Simulation summary

crystal & symmetry & system & theory & result \\
\hline
Pd$_3$Zn$_3$SnGe & No. 6 & - & LDA & electronic density of states near the Fermi level (within about 0.2 eV) 0.289 states/eV per atom \\
AuIn4 & Ccce & +4.5% shear strain between [001] and [010] & r2SCAN & electronic density of states near the Fermi level (within about 0.2 eV) 0.377 states/eV per atom; strain-induced change in total energy 0.931 meV per atom; shear stress τ 0.415 GPa \\